r²SCAN+rVV10 run on amorphous Ta2O5 with 4.7 OH per nm², reaction Mo(MeCp)(CO)2(NO) → Mo(MeCp)(CO)(NO)* + CO (Mo(MeCp)(CO)2(NO) = dicarbonyl(methylcyclopentadienyl)(nitrosyl)molybdenum), 1.27 nm² cell (remark: one patch of a glass that a learned potential made; other bonds change too; the slab has a lower form) finished: newly formed Mo-O bond length in the product = 2.13 angstrom
r²SCAN+rVV10 run on α-cristobalite SiO₂(101) at a coverage of 4.9 Cl nm⁻², reaction MoOCl4 → MoOCl3* + Cl* (opening one of the surface's Si-O bonds), 1.63 nm² cell finished: newly formed Mo-O bond length in the product = 1.89 angstrom, newly formed Cl-Si bond length in the product = 2.02 angstrom